Calculated properties

At the PBEsol level, wurtzite ZnO ((0001) film at -1% biaxial strain) (remark: not checked against measurements) shows a static dielectric constant in the c-plane, strain-clamped of 9.86 and an εzz (static, z ∥ c) at constant strain of 10.65.

At the r2SCAN level, wurtzite AlN containing 16.7 at.% indium relative to total cations ((0001) film, -2% epitaxial strain, one Al₄₀In₈N₄₈ SQS supercell) (remark: not checked against measurements) shows a static dielectric constant in the c-plane, strain-clamped of 8.10 and an εzz (static, z ∥ c) at constant strain of 9.47.